Simulation summary

With HSE06, we obtain for orthorhombic tantalum tungsten molybdenum arsenide (TaWMo2As4) in Pmm2 (remark: doubtful: it includes the strain energy of another functional's geometry) an E_form of -0.29 eV atom⁻¹.